Computed values

Q: What does HSE06 give for the MgTe (1 0 0) surface (P42/mnm) (7.8 Å thick film)?
A: The ionization energy is 6.43 eV.

Task: estimate the DSH result for neutral V_Al (site 1 of 5) in GaAl5P3As3 (Pmm2) (24 atoms per supercell).
Answer: theoretical widest gap near the Fermi level 1.092 eV and theoretical gap between filled and empty levels 0.000 eV

Task: estimate the optPBE-vdW result for Al_Zn (site 3 of 5) in CdZn5S3Se3 (Cm) (substitution level 1/15).
Answer: theoretical widest gap near the Fermi level 1.461 eV and theoretical gap between filled and empty levels 0.000 eV

Task: estimate the HSE06 result for the FeAs4 (0 1 0) surface (C2/m) (11.2 Å thick film).
Answer: net moment 0.27 μB/atom

Q: What does HSE06 give for the (0001) surface of NpBr3 (P63/m) (6.5 Å film)?
A: The theoretical band gap is 3.02 eV.

Task: estimate the HISS result for the Y4Pd2Ag (10-11) surface (R-3m) (4.2 Å thick film).
Answer: theoretical band gap 0.00 eV

Q: What does r²SCAN give for neutral Sn_Rh in RuRhZnSn (F-43m) (pure-element reservoirs, 32-atom supercell)?
A: The defect formation energy is 3.36 eV.

Task: estimate the HSE06 result for neutral V_Pd (site 4 of 4) in TiMoPd6 (Pmm2) (pure-element reservoirs, 32-atom supercell) (remark: doubtful: it includes the strain energy of another functional's geometry).
Answer: defect formation energy 2.31 eV

Task: estimate the PBEsol result for the Cu3Au-type CrPt3 (3 1 1) surface (5.8 Å thick film).
Answer: surface energy 2.47 J/m2

Task: estimate the HSE06 result for Y4SbAsSe2 (P2/m).
Answer: density of states within about 0.4 eV of the Fermi level 0.315 states/eV per atom

Task: estimate the HSE06 result for neutral V_Al in Sr2AlNbO6 (I4/m) (40 atoms per supercell).
Answer: theoretical widest gap near the Fermi level 3.206 eV, theoretical gap between filled and empty levels 0.000 eV and largest spin moment on one atom 0.411 μB

Q: What does r²SCAN+D3(BJ)-ATM+SOC give for a neutral Y vacancy (13-fold site) in Y8Te (P-62m) (27-atom cell)?
A: The density of states within about 0.4 eV of the Fermi level is 1.180 states/eV per atom.

Q: What does HISS give for the Sr2PdAg (1 1 0) surface (Fm-3m) (7.9 Å thick film)?
A: The density of states within about 0.2 eV of the Fermi level is 0.339 states/eV per atom.

Q: What does rev-vdW-DF2 give for a two-dimensional (2D) nanosheet of SbGaSe2Te (Pm) (2 layers thick) (remark: doubtful)?
A: The ionization energy is 5.68 eV.

Task: estimate the GAM result for Sn substituting for As (site 1 of 3) in Ba2AuCu3As4 (C222) (1 in 12).
Answer: density of states within about 0.4 eV of the Fermi level 0.356 states/eV per atom

Task: estimate the HSE12s result for a neutral Fe-on-Co antisite in ZrFeCo4 (F-43m) (24-atom cell).
Answer: density of states within about 0.4 eV of the Fermi level 0.300 states/eV per atom, spin polarisation near the Fermi level -0.10 %, net spin moment of the cell 41.61 μB and largest spin moment on one atom 3.426 μB